First-principles data

When the reaction O-H* + ZrCl4 → O-ZrCl3* + HCl (first ligand exchange) on hydroxylated α-Al$_{2}$O$_{3}$(0001) with 15.3 bridging OH/nm² (1.37 nm² supercell) is calculated with r2SCAN+rVV10 (remark: this method missed its lab check on barriers; other bonds change too), the reverse barrier (from the adsorbed products) is 0.84 eV.
When the reaction cyclo[CH2CH2CH2CH2CH2]* → cyclo[CH2CH2CH2CH2CH]* + H* on Rh(211) is calculated with RPBE//rev-vdW-DF2, the energy of the transition state relative to the gas-phase reactant is 0.87 eV.
We ran r2SCAN on polar orthorhombic (Pca21) Hf0.5Zr0.5O2 with Cd on 6.25% of the cation sites and compensating vacancies on 3.12% of the O sites (stress-free, one quasi-random Hf15Zr15Cd2O62 cell, single domain, axis 1 the long one and 3 along the polarization as counted from fluorite) (remark: not checked against measurements) and found that its piezoelectric constant e33 is -0.99 C/m², its piezoelectric constant e31 is -1.29 C/m², its piezoelectric constant e32 is -1.48 C/m², its piezoelectric constant e15 is -0.16 C/m² and its piezoelectric constant e24 is 0.57 C/m².
We ran HSE06 on r2SCAN geometries (VASP) on substitutional Se on the Si site at the (6,2) double Shockley stacking fault on the (0001) plane in hexagonal SiC [P6$_{3}$mc] (4H stacking, Zhdanov indices ordered towards the Si face, total charge 0 e) (remark: not checked against measurements; a lower structure may be missing) and found that its segregation energy (on the site nearest the fault plane, negative if bound, from the bulk's cubic site) is 0.040 eV and its segregation energy (on the lowest site near the fault, negative if bound, from the bulk's cubic site) is 0.026 eV.